Q: What does r2SCAN give for Au1 Pd1 Zn1 in Cm, no. 8 (-2.25% biaxial strain parallel to (001), zero out-of-plane strain)?
A: The frequency of the lowest Γ-point optical mode (negative values denote imaginary frequencies) is 78.98 cm⁻¹.

Q: What does PBEsol give for Al5 Ir1 in Pmmm, no. 47 (+2.4% biaxial strain parallel to (010), zero out-of-plane strain)?
A: The frequency of the lowest Γ-point optical mode (negative values denote imaginary frequencies) is 99.62 cm⁻¹.

Q: What does r2SCAN give for Cu4 Li1 Zr1 in F-43m, no. 216 (strained +1.5% in shear between [110] and [001])?
A: The frequency of the lowest Γ-point optical mode (negative values denote imaginary frequencies) is 116.2 cm⁻¹.

Task: estimate the PET-OMat-S (machine-learned potential) result for B1 C1 Rh1 Y1 in P4/nmm, no. 129.
Answer: frequency of the lowest Γ-point optical mode (negative values denote imaginary frequencies) 93.49 cm⁻¹

Q: What does HSE06 give for In2 Mg6 Sr1 in P4/mmm, no. 123?
A: The frequency of the lowest Γ-point optical mode (negative values denote imaginary frequencies) is 62.35 cm⁻¹.

Q: What does optB88-vdW give for O4 Sn1 Zr1 in Cmmm, no. 65 (at 8 GPa)?
A: The frequency of the lowest Γ-point optical mode (negative values denote imaginary frequencies) is 68.08 cm⁻¹.

Q: What does PBEsol give for Cu1 Mo1 Ni1 in P-6m2, no. 187?
A: The frequency of the lowest Γ-point optical mode (negative values denote imaginary frequencies) is 113.0 cm⁻¹.

Q: What does LDA give for CsHO in Cmc21 (-3% biaxial strain in the (001) plane)?
A: The frequency of the lowest Γ-point optical mode (negative values denote imaginary frequencies) is 81.40 cm⁻¹.

Task: estimate the PET-MAD-S 1.6 (machine-learned potential) result for Au1 Ga3 Sc4 in P4/mmm, no. 123.
Answer: frequency of the lowest Γ-point optical mode (negative values denote imaginary frequencies) -43.03 cm⁻¹

Task: estimate the PBEsol result for La3 O7 Ta1 in C2221, no. 20.
Answer: frequency of the lowest Γ-point optical mode (negative values denote imaginary frequencies) 21.90 cm⁻¹, average electronic part of the relative permittivity 4.845 and orientationally averaged refractive index in the long-wavelength limit 2.201

Q: What does PBEsol give for Cd1 Hg3 Te4 in I-42m, no. 121 (at 2 GPa)?
A: The frequency of the lowest Γ-point optical mode (negative values denote imaginary frequencies) is 13.41 cm⁻¹.

Q: What does HSE12s give for Ge1 Ru1 Ta1 in P-6m2, no. 187?
A: The frequency of the lowest Γ-point optical mode (negative values denote imaginary frequencies) is 121.9 cm⁻¹.